PBE0-D3(BJ)//ωB97X-D3(BJ) run on gaseous CdF2, name: cadmium difluoride (remark: not checked against measurements) finished: adiabatic ionisation potential (AIP) = 12.79 eV, vertical electron affinity = 0.70 eV, adiabatic electron affinity (AEA) = 1.37 eV, negative-ion vertical detachment energy = 2.53 eV
RPBE//rev-vdW-DF2 run on the reaction Al(CH3)2(Cp)* → Al(CH3)(Cp)* + CH3* on Al-terminated Al3Ta(110) (remark: this method puts whole depositions too far uphill) finished: reaction energy for separately adsorbed reactants and products = 0.04 eV
r²SCAN run on amorphous Ga-Zn-O with Ga:Zn = 2:1, O atom (bonded to 2 Ga and 1 Zn; 3.16 Å from the defect) at an O vacancy (charge +2; the missing O was bonded to 3 Ga; nearest metals Ga at 2.0 Å, Ga at 2.2 Å, Ga at 2.4 Å, Zn at 3.1 Å and Ga at 3.1 Å) (remark: such values missed their lab check; a learned potential made the glass) finished: ¹⁷O NMR quadrupolar coupling parameter C_Q = 5.94 MHz, asymmetry parameter η of the electric field gradient tensor = 0.79
PBEsol run on Rh_1 on Cu(111) (remark: the same calculation in r2SCAN+rVV10 missed its lab check on barriers; functionals disagree on its spin) finished: lowest hopping diffusion barrier = 0.045 eV
RPBE run on Σ11 (332)[1-10] symmetric tilt grain boundary in rock-salt TiC (remark: not checked against measurements) finished: W_sep = 4.62 J m-2
r2SCAN-D4/SMD//B3LYP-D4 run on silicon oxidation by aqueous H2SO5 in the cluster approximation (Si-Si bond of Si(SiH3)(OH)2-SiH3), extra explicit H2O: 3, etchant: 1 M and preassociated, oxidation: single-step (remark: this method missed its lab check; B3LYP-D4 and ωB97M-V disagree, so the saddle may be misplaced) finished: Gibbs free energy of activation ΔG‡ at 25 °C for the greatest climb from the reactants or any previously reached minimum = 61.9 kJ/mol, log10 k (Eyring, per bond, k in s⁻¹, 25 °C, 1 M preassociated etchant) = 2.0
r²SCAN run on V_O defect in amorphous In-Ga-Zn oxide, In/Ga/Zn = 3/1/2 (remark: a learned potential made the glass; probably too shallow; leaves out levels buried in the valence band; some of its traps are shallow in r2SCAN, and may ionise in a larger cell) finished: σ of the occupied KS defect level over sites, charge 0 = 0.30 eV
PBEsol on r2SCAN+rVV10 geometries run on TiO2 (anatase, 8 f.u.) with Be on 1 of the Ti sites and 2 H in interstitial positions, relaxed to zero stress, lowest-energy configuration sampled, SG P1, axes as in ideal anatase, a ≤ b (remark: not checked against measurements) finished: mean Born dynamical charge of oxygen in the a direction = -3.01 e, average Born effective charge of O along the b axis = -2.74 e, average Born effective charge of O along the c axis = -2.53 e, mean Born dynamical charge of hydrogen in the a direction = 0.79 e, average Born effective charge of H along the b axis = 0.51 e, average Born effective charge of H along the c axis = 0.47 e
rev-vdW-DF2//PBE0-D3(BJ) run on the gas-phase reaction CHCCHCHCCH → CHCCHCHCC + H (remark: not checked against measurements) finished: 298 K enthalpy of reaction = 516.9 kJ/mol
ωB97M-V//ωB97X-D3(BJ) run on gas-phase reaction PtBr2(CO)2⁻ → PtBr(CO)2 + Br⁻ (remark: not checked against measurements) finished: ΔE_diss(0 K) = 1.55 eV
RPBE//r2SCAN+rVV10 run on otherwise H-covered 4H-SiC(0001) with bilayer steps, reaction C2H4(g) → C2H4* (addition to dangling bonds; one C atom bonds to the bare site) at a bare C atom at a step's edge, a neighbouring C bears H, 2.62 nm² cell (remark: r2SCAN+rVV10 missed its lab check on barriers) finished: surface reaction barrier from the adsorbed reactant, E_act = 0.59 eV, ETS relative to separated reactants = 0.72 eV, reverse barrier = 0.43 eV, energetic span of the reaction path (largest rise from any state to a later one) = 0.72 eV
HSE06 run on Li and Ta co-doped wurtzite GaN (8.33% and 8.33% of cation sites, respectively), σ = 0, single SQS configuration, Ga40Li4Ta4N48 (remark: not checked against measurements) finished: piezoelectrically stiffened longitudinal sound velocity along the c axis = 6.81 km/s
PBE0-D3(BJ)/SMD//B3LYP-D4 run on aqueous cleavage of the Si-N bond of Si(SiH3)(NH2)2-NHSiH3 (a cluster model of silicon-rich nitride) by OH⁻, 3 added explicit waters, c(etchant) = 1 mol/L, along the associative path (remark: this method missed its lab check) finished: ΔGRC relative to isolated reactants (T = 25 °C) = 29.1 kJ/mol, Gibbs free energy of the first transition state (Si-O bond formation) relative to the separated reactants at 25 °C = 53.2 kJ/mol, G_rel of the intermediate (adduct, 25 °C, separated reactants as reference) = 24.7 kJ/mol, ΔG‡ of the second TS (Si–N scission with H transfer, 25 °C) measured from the separated reactants = 48.5 kJ/mol, G_rel of the product complex (25 °C, reference: infinitely separated reactants) = -23.4 kJ/mol
r2SCAN+rVV10 run on bare TiN(100), reaction SiH4 → SiH3* + H* (dissociative adsorption), 1.16 nm² cell (remark: its electronic state is in doubt) finished: ZPE correction to the activation barrier, relative to the adsorbed state = -0.14 eV, zero-point vibrational contribution to the energy of the activated complex, relative to the separated reactants = -0.06 eV, ZPE correction to the adsorption energy of the unreacted adsorbed state = 0.08 eV, zero-point vibrational contribution to the energy of reaction, with the separated reactants as the zero of energy and the product as the final state = -0.02 eV
rev-vdW-DF2 run on Si2 adsorbed on Ru/Si-terminated CsCl-type RuSi(110) finished: shortest bond between an Si atom of the adsorbate and an Si atom of the surface = 2.35 angstrom, minimum bond length from adsorbed-species silicon to surface ruthenium = 2.47 angstrom, Si–Si bond distance in the adsorbate = 2.55 angstrom
r2SCAN+rVV10 run on bare cubic TaN(100), distorted, surface N atom (bonded to 4 Ta, and to C of the adsorbate; 0.5 Å above the adsorbate-free surface's top heavy atom) beside reacted hexafluorobutadiene (split into C4F2 (on N and Ta) and 4 × F (on Ta)), coverage 0.65 per nm² (remark: the thin slab distorts; the surface is metastable, as it has a lower form; other products may be lower) finished: d_min(N–Ta) = 2.21 angstrom, distance from N to its farthest bonded Ta neighbor = 2.38 angstrom, N–C(ads) bond length = 1.41 angstrom
HSE06+rVV10 on r2SCAN+rVV10 geometries run on single Pt atom on freestanding 1T-PtSe2 monolayer with one Se vacancy in the top Se layer (remark: the same calculation in r2SCAN+rVV10 missed its lab check) finished: E_sheet + E_free atom − E_sheet+atom at the most stable site = 5.84 eV, ETS (through-sheet penetration, free atom = 0) = -2.89 eV, relative energy of the deepest site (zero: adatom on pristine sheet) = -2.66 eV, relative energy of the pass-through transition state (zero: adatom on pristine sheet) = 0.29 eV
PW6B95-D3(BJ)//ωB97X-D3(BJ) run on product complex of the gas-phase silylation RuCp2 + SiH4 → Ru(SiH3)Cp + CpH, singlet spin state (remark: not checked against measurements) finished: ΔH_298 with respect to the isolated reactants = 48.4 kJ/mol
RPBE run on O at the Σ3 (112)[1-10] symmetric tilt grain boundary of bcc W, 0.74 nm² per solute atom (remark: the same calculation in r2SCAN missed its lab check) finished: solute binding energy at the most stable site relative to an interstitial site in bulk W, negative if bound = -1.53 eV
r2SCAN-D4/SMD//B3LYP-D4 run on aqueous cleavage of the Si-Cl bond of Si(SiH3)3-Cl (a cluster model of silicon after a halogen's etch) by water (helped by F⁻), explicit solvation by 3 extra waters, 1 molar etchant, direct channel, not via an adduct (remark: this method missed its lab check; no saddle was found, so a constrained structure stands in for it) finished: transition-state free energy relative to infinitely separated reactants at 25 °C (Si–O bond forms as Si–Cl bond breaks, with H transfer) = 38.0 kJ/mol
HSE06 on r2SCAN+rVV10 geometries run on tetragonal (P42/nmc) Hf0.5Zr0.5O2 with Ti on 6.25% of the cation sites, clamped to the polar phase's (001) plane at 0% biaxial strain, in its own lowest orientation, one quasi-random Hf15Zr15Ti2O64 cell (remark: not checked against measurements) finished: highest occupied level relative to that of the polar Pca2_1 film, aligned at the anions = -0.14 eV, conduction band minimum relative to that of the polar Pca21 film (aligned at the anions) = 0.35 eV
r2SCAN+rVV10 run on polar orthorhombic (Pca21) ZrO2 with Mg on 3.12% of the cation sites and compensating vacancies on 1.56% of the O sites, (111) film at -3% biaxial strain, one quasi-random Zr31MgO63 cell finished: V/N_cation = 32.80 Å^3, average polar distortion amplitude per anion, measured from the fluorite positions = 0.291 angstrom, average in-plane normal stress, (σ1 + σ2)/2, tension positive = -11.9 GPa
r²SCAN run on amorphous Ga-Zn-O with Ga:Zn = 1:1, O atom (bonded to 2 Ga and 1 Zn; 2.49 Å from the defect) at interstitial H (charge -1; as H on metal; nearest metals Zn at 1.6 Å, Ga at 2.2 Å, Ga at 2.4 Å, Ga at 2.9 Å and Ga at 3.0 Å) (remark: such values missed their lab check; a learned potential made the glass; usually not the lowest form at this charge) finished: ¹⁷O NMR quadrupolar coupling parameter C_Q = 4.98 MHz, asymmetry parameter η of the electric field gradient tensor = 0.81
CCSD(T)//ωB97X-D3(BJ) run on gas-phase dissociative ionization e⁻ + AlCpH2 → AlCpH⁺ + H + 2 e⁻ (remark: not checked against measurements) finished: Eth (thermochemical, 0 K) = 8.72 eV